DFT results

Q: What does DFT-LDA give for ZrCoNi4 in F-43m (at 2.5 GPa)?
A: The theoretical VBM–CBM gap is 0.00 eV.

Task: estimate the SOGGA11-X result for Be2TeO in Cmmm.
Answer: theoretical VBM–CBM gap 2.48 eV

Task: estimate the r2SCAN meta-GGA result for rhombohedral VS2 (vanadium(IV) sulfide) in R-3m (on the lattice of NbS2).
Answer: theoretical VBM–CBM gap 0.00 eV

Q: What does GGA-PBEsol give for MgCd2S2Se in I-4m2?
A: The theoretical VBM–CBM gap is 1.31 eV.